Calculated properties

Formula	System	Functional	Remark	Result
wz-ZnS with a cation-site Ca concentration of 8.33%	zero stress, single Zn44Ca4S48 SQS, monodomain state	PBEsol	not checked against measurements	piezoelectric stress coefficient e33 0.54 C/m²; piezoelectric stress coefficient e31 -0.20 C/m²; piezoelectric stress coefficient e15 -0.12 C/m²; substrate-clamped piezoelectric coefficient (e31,f) -0.44 C/m²
vacancy-compensated La-doped Pca2₁ Hf0.25Zr0.75O2, La on 12.5% of cation sites and vacancies on 3.12% of O sites	cell and ions relaxed to zero stress, single Zr21Hf7La4O62 SQS cell, single-domain state, 1 along the long axis, 3 along P measured from the fluorite phase	PBEsol	not checked against measurements; the polar phase is strongly distorted	piezoelectric stress coefficient e33 -0.36 C/m²; piezoelectric stress coefficient e31 -0.09 C/m²; piezoelectric stress coefficient e32 -0.63 C/m²; piezoelectric stress coefficient e15 0.14 C/m²; piezoelectric stress coefficient e24 0.72 C/m²
vacancy-compensated Li-doped Pca2₁ Hf0.5Zr0.5O2, Li on 6.25% of cation sites and vacancies on 4.69% of O sites	cell and ions relaxed to zero stress, single Hf15Zr15Li2O61 SQS cell, single-domain state, 1 along the long axis, 3 along P measured from the fluorite phase	HSE06	not checked against measurements; the polar phase is strongly distorted; functionals disagree widely	piezoelectric stress coefficient e33 -0.04 C/m²
wurtzite GaN co-doped with Sr (25% of cation sites) and Ti (25% of cation sites)	zero stress, single Ga24Sr12Ti12N48 SQS, monodomain state	HSE06	not checked against measurements	piezoelectric stress coefficient e33 1.08 C/m²; piezoelectric stress coefficient e31 -0.30 C/m²; piezoelectric stress coefficient e15 -0.23 C/m²; substrate-clamped piezoelectric coefficient (e31,f) -0.82 C/m²
polar orthorhombic (Pca21) ZrO2 with La on 6.25% of the cation sites, Sc on 6.25% of the cation sites and compensating vacancies on 3.12% of the O sites	stress-free, one quasi-random Zr28La2Sc2O62 cell, single domain, axis 1 the long one and 3 along the polarization as counted from fluorite	HSE06	not checked against measurements; a more distorted form of the stress-free polar phase is lower	piezoelectric stress coefficient e33 -1.18 C/m²; piezoelectric stress coefficient e31 -1.38 C/m²; piezoelectric stress coefficient e32 -1.60 C/m²; piezoelectric stress coefficient e15 -0.17 C/m²; piezoelectric stress coefficient e24 0.53 C/m²
polar Pca2₁ HfO2 with cation-site fractions of 3.12% Ba and 3.12% W	cell and ions relaxed to zero stress, single Hf30BaWO64 SQS cell, single-domain state, 1 along the long axis, 3 along P measured from the fluorite phase	HSE06	not checked against measurements	piezoelectric stress coefficient e33 -1.74 C/m²; piezoelectric stress coefficient e31 -3.19 C/m²; piezoelectric stress coefficient e32 -1.67 C/m²; piezoelectric stress coefficient e15 -0.47 C/m²; piezoelectric stress coefficient e24 0.54 C/m²